First-principles data

Formula  Symmetry  lab value  Functional  Remark  Formation energy [eV per atom]
BAlN₂  Pmn2₁  -  DFT (PBE)  doubtful: it includes the strain energy of another functional's geometry  -1.01
CoAuSi₂  Pmn2₁  -  DFT-LDA  doubtful: it includes the strain energy of another functional's geometry  -0.24
TaNbC₂  P6̄  -  revTPSS  doubtful: it includes the strain energy of another functional's geometry  -0.18
rock-salt ZrN  Fm3̄m  formation enthalpy -87 kcal/mol (298 K)  DFT (PBE)  -  -1.76
AgCuS  Cmcm  -  PET-OMat-S (machine-learned potential)  -  -0.12
YPt5  P6/mmm  -  PET-OMat-S (machine-learned potential)  -  -0.70
NbC  P6₃/mmc  NbC (NaCl type, Fm-3m): formation enthalpy -33.6 kcal/mol (298 K)  DFT (PBEsol)  -  -0.56
SnPbSi₂Ge₄  Cm  -  DFT (PBE)  -  0.13